Calculated properties

Task: estimate the PBEsol with the coupling to phonons result for rock-salt YSe (Fm-3m, cubic).
Answer: Sommerfeld coefficient 4.07 mJ/(mol K²)

Task: estimate the DFT (r2SCAN) result for Pt5HgP (P4/mmm, tetragonal).
Answer: degree of current spin polarization (negative when minority-spin dominated) 0.00 %, smallest unscreened plasma frequency for any polarisation direction 3.95 eV, ħω_p (largest principal component) 4.59 eV, ρ0λ 15.6 10⁻¹⁶ Ω m², ρλ along the best axis 15.0 10⁻¹⁶ Ω m² and (ρλ)_max (worst axis) 17.0 10⁻¹⁶ Ω m²

Task: estimate the DFT (r2SCAN) result for CdSnAsP (31-2) (Cc, monoclinic).
Answer: surface formation energy 0.7 J/m^2

Q: What does DFT (r2SCAN) give for SmMn4Al8 (I4/mmm, tetragonal)?
A: The shear elastic modulus is 80 GPa and the Young's modulus is 188 GPa.

Task: estimate the DFT (r2SCAN) result for In6IrO12 (R-3).
Answer: mean free path above which phonons carry half of the heat at 300 K (Boltzmann transport, r²SCAN) 51.1 nm and r2SCAN BTE 4ph share of heat-carrying phonon scattering at T = 300 K 22.5 %

Q: What does DFT (r2SCAN) give for ZrTi2Ga4 (101) (I4/mmm, tetragonal)?
A: The surface formation energy is 1.5 J/m^2.

Task: estimate the DFT (r2SCAN) result for Zr3TlO (Pm-3m, cubic).
Answer: volume 18 A^3/atom

Task: estimate the phonons at Γ and the response to a field (r2SCAN+rVV10) result for Bi3Se4Br (C2/m, monoclinic).
Answer: relative permittivity εr (static, AMSET input) 43.4 and effective polar optical phonon energy ħω_po 16 meV

Q: What does r2SCANh give for Na3GeTe3 (P21/c)?
A: The total (electronic + ionic) dielectric constant is 12.

Q: What does r2SCAN+rVV10 give for K2ZrTe3 (P21/c, monoclinic)?
A: The mass per unit volume is 4.29 g cm⁻³, the energy relative to competing phases is 10 meV per atom and the cohesive energy per atom is 3.76 eV atom⁻¹.

Q: What does DFT (r2SCAN) give for Nb2Ni3Se8 (110) (Pbam, orthorhombic) (NM calculation)?
A: The surface formation energy is 0.2 J/m^2.

Q: What does DFT (r2SCAN) give for Sr2PtAs2 (Immm, orthorhombic)?
A: The T_vis (daylight, 200 nm thick film) is 0.00 %, the Q_LSP (−ε′/ε″) at 555 nm is 0.00, the R(555 nm) is 37 % and the polarised reflectance contrast ΔR at 555 nm is 14 points.

Q: What does HSE06, on the structure from r2SCAN+U, of the electrons alone, at long wavelengths give for CrSnSbO6 (P42nm)?
A: The index of refraction (n) is 2.049 and the birefringence δ is 0.129.

Task: estimate the r2SCAN+rVV10, for the best-conducting or the mean polarisation result for TaGe2 (P6222, hexagonal) (remark: above a zero of ε1 at 0.77 eV that is too damped to count).
Answer: lowest plasmon energy ħω_p (highest-conductivity or averaged polarization) 19.82 eV

Task: estimate the hybrid DFT (HSE06) result for Tm2PtN2 (I4/mmm, tetragonal) (remark: 4f moments left out).
Answer: net spin moment 0.0 Bohr magnetons per atom

Q: What does DFT (r2SCAN) give for the (310) surface of WOI2Br (P42/mnm)?
A: The surface formation energy is 0.0 J/m^2.